formula & system & method & remark & result \\
\hline
unimolecular decomposition of RuOCl$_2$(g) to RuOCl(g) and Cl(g) & - & PBE0-D3(BJ)//ωB97X-D3(BJ) & not checked against measurements; a ground state's spin is unsure & bond dissociation energy (BDE) at 0 K 3.46 eV \\
AlN(10-10), with one OH on each top Al and one H on each top N & etch step *Al + *OH + HF(g) → *Al-F + H2O(g) (HF turning OH into H2O), 0.93 nm² cell & HSE06-D3(BJ)//r2SCAN+rVV10 & the surface is metastable, as it has a lower form & lowest unoccupied energy level of the slab relative to vacuum after the reaction step and removal of any gaseous product -1.91 eV \\
gas-phase reaction Y(NH2)3 → Y(NH2)2 + NH2 & - & PBE0-D3(BJ) & - & reactant Y-N distance to the leaving group 2.150 Å; cumulative Wiberg-Mayer bond order of the leaving ligand to the remaining fragment 0.96; relaxed force constant of the cleaved bond, before cleavage 230 N/m; Q$_{Bader}$(L), L = leaving ligand, reactant geometry -0.72 e; electronic dissociation energy with fragments kept at their geometries in the reactant 405 kJ/mol \\
atomic chlorine on an unsupported WS$_2$ monolayer & coverage of 0.72 nm⁻² & r2SCAN+rVV10 & - & shortest Cl_ads–S_surf bond distance 2.46 Å \\
bare Ru(0001) slab & surface Ru atom (bonded to 9 Ru, and to 2 C of the adsorbate; level with the adsorbate-free surface's top heavy atom; one of 3 alike) beside the adsorbed product of the step RuCp2 → Ru(C5H5)* + C5H5*, surface coverage 0.99 nm⁻² & r2SCAN ΔSCF on r2SCAN+rVV10 geometries & its lab check passed, but had no case like this; the product may have lower forms & Ru 3d5/2 core-level binding energy (CLBE, Fermi-level reference, aligned to one measured peak) 279.71 eV; Ru 3d5/2 relative binding energy (substrate line set to zero) -0.28 eV; initial-state part of BE(Ru 3d5/2) − BE(substrate Ru 3d5/2) -0.25 eV; final-state term of ΔE$_B$(Ru 3d5/2) relative to the substrate peak -0.03 eV \\
GaN(0001) surface with spectator H adatoms away from the reaction site & reaction In(CH3)3(g) + NH2* → NH(In(CH3)2)* + CH4(g) (exchange with a surface group; the two bonds swap partners) at a surface Ga atom, 0.75 ML H coverage, H on an adjacent Ga, 1.05 nm² surface cell & ωB97M-V//r2SCAN+rVV10 & not checked against measurements; the surface rearranged as it relaxed & net reaction energy including product desorption, from separated reactants to separated products -0.86 eV; energy change from separated reactants to products still adsorbed on the surface -1.21 eV; E$_{des}$ of the gaseous product 0.35 eV \\
the gas-phase reaction SiMe(OMe)3 → SiHMe(OMe)2 + HCHO & - & transition-state theory on ωB97M(2)//PBE0-D3(BJ) & not checked against measurements & lg(k∞/s⁻¹) at T = 200 °C -21.7; lg(k∞/s⁻¹) at T = 300 °C -15.7; lg(k∞/s⁻¹) at T = 400 °C -11.4 \\
V_O in low-density a-InGaZnO$_4$ (5.53 g/cm³) & S7 (168-atom structural model) & DD-PBE0 + transition-state theory with r2SCAN prefactors & a learned potential made the glass; not checked against measurements & activation energy of the defect diffusion coefficient, charge +2, 100–400 °C 1.74 eV; log10 of the Arrhenius prefactor of the diffusivity in cm²/s for charge +2 between 100 and 400 °C -0.6 \\